Calculated properties

Task: estimate the r²SCAN+D3(BJ) result for a 2D form of AgScP2Se6 in P-31c, No. 163 (3 layers).
Answer: electron affinity 4.07 eV

Q: What does MS-PBEl give for L21 InAg2Y (remark: doubtful: it includes the strain energy of another functional's geometry)?
A: The formation energy is -0.45 eV per atom.

Q: What does HSE06 give for a neutral hydrogen interstitial in SnHfSi2O8 in Cmmm, No. 65 (48-atom cell)?
A: The calculated widest gap near the Fermi level is 4.531 eV and the calculated gap between filled and empty levels is 0.000 eV.

Q: What does r²SCAN give for the (100) VAgK2Se4 surface in Fddd, No. 70 (7.3 Å film)?
A: The work function is 4.14 eV.